Calculated properties

With CCSD(T)//PBE0-D3(BJ), we obtain for the gas-phase reaction RuH2(PF3)4 → Ru(PF3)4 + H2 (remark: not checked against measurements) an enthalpy of reaction at 298 K of 162.9 kJ/mol.

Calculations on the gas-phase reaction YCp3 + H2O → YCp2(OH) + CpH with r²SCAN-D4//PBE0-D3(BJ) (remark: not checked against measurements) yield an enthalpy of reaction at 298 K of 19.3 kJ/mol.

Calculations on the gas-phase reaction W(CH3)6 → W(CH2)(CH3)4 + CH4 with ωB97M(2)//PBE0-D3(BJ) (remark: not checked against measurements; a species has a lower, rearranged form) yield an enthalpy of reaction at 298 K of -14.2 kJ/mol.

Calculations on the abstraction reaction MoO₂I₂ + CH₃ → MoO₂I + CH₃I in the gas phase with PW6B95-D3(BJ)//ωB97X-D3(BJ) (remark: the same calculation in ωB97M-V missed its lab check on transition metals' reaction enthalpies) yield a ΔH_rxn at 298 K of 43.1 kJ/mol.

Calculations on the gas-phase protolysis TiF4 + CH3OH → Ti(CH3O)F3 + HF with PBE0-D3(BJ)//ωB97X-D3(BJ) (remark: the same calculation in ωB97M-V missed its lab check on transition metals' reaction enthalpies) yield a ΔH_rxn at 298 K of 17.7 kJ/mol.

Calculations on the abstraction reaction WCl₅ + CH₃ → WCl₄ + CH₃Cl in the gas phase with ωB97M-V//ωB97X-D3(BJ) (remark: this method missed its lab check on transition metals' reaction enthalpies; strong spin-orbit coupling is left out) yield a ΔH_rxn at 298 K of -108.8 kJ/mol, a molar Gibbs energy change on reaction at 100 °C and a pressure of 1 bar of -113.0 kJ/mol, a molar Gibbs energy change on reaction at 200 °C and a pressure of 1 bar of -113.2 kJ/mol, a molar Gibbs energy change on reaction at 300 °C and a pressure of 1 bar of -113.0 kJ/mol and a molar Gibbs energy change on reaction at 400 °C and a pressure of 1 bar of -112.5 kJ/mol.

Calculations on the gas-phase reaction MoCl4 + H2 → MoHCl3 + HCl with CCSD(T)//PBE0-D3(BJ) (remark: not checked against measurements) yield an enthalpy of reaction at 298 K of 87.8 kJ/mol.

Calculations on vapor-phase HI addition to MoOCl₄ producing Mo(OH)Cl₄I with r²SCAN-D4//ωB97X-D3(BJ) (remark: not checked against measurements) yield a ΔH_rxn at 298 K of 56.0 kJ/mol.

Calculations on the gas-phase reaction Pt(CH2CHCH2)2 → PtH(CH2CHCH2) + CH2CCH2 with rev-vdW-DF2//PBE0-D3(BJ) (remark: not checked against measurements) yield an enthalpy of reaction at 298 K of 249.4 kJ/mol.

Calculations on the gas-phase reaction Al(CH3CH(CH2)CH3)2(CH2CHCH2) → Al(CH3CH(CH2)CH3)(CH2CHCH2) + CH3CH(CH2)CH3 with ωB97M-V//PBE0-D3(BJ) (remark: not checked against measurements) yield an enthalpy of reaction at 298 K of 326.5 kJ/mol.

Calculations on the homogeneous gas-phase protolytic reaction between NbBr₅ and HCl producing NbBr₄Cl and HBr with ωB97M-V//ωB97X-D3(BJ) (remark: this method missed its lab check on transition metals' reaction enthalpies) yield a ΔH_rxn at 298 K of -1.9 kJ/mol, a molar Gibbs energy change on reaction at 100 °C and a pressure of 1 bar of -5.0 kJ/mol, a molar Gibbs energy change on reaction at 200 °C and a pressure of 1 bar of -6.0 kJ/mol, a molar Gibbs energy change on reaction at 300 °C and a pressure of 1 bar of -7.0 kJ/mol and a molar Gibbs energy change on reaction at 400 °C and a pressure of 1 bar of -8.1 kJ/mol.

With ωB97M-V//ωB97X-D3(BJ), we obtain for the bimolecular gas-phase exchange IrF₆ + Zn(C₂H₅)₂ → Ir(C₂H₅)F₅ + Zn(C₂H₅)F (remark: not checked against measurements; strong spin-orbit coupling is left out) a ΔH_rxn at 298 K of -148.5 kJ/mol, a molar Gibbs energy change on reaction at 100 °C and a pressure of 1 bar of -158.1 kJ/mol, a molar Gibbs energy change on reaction at 200 °C and a pressure of 1 bar of -160.5 kJ/mol, a molar Gibbs energy change on reaction at 300 °C and a pressure of 1 bar of -163.0 kJ/mol and a molar Gibbs energy change on reaction at 400 °C and a pressure of 1 bar of -165.4 kJ/mol.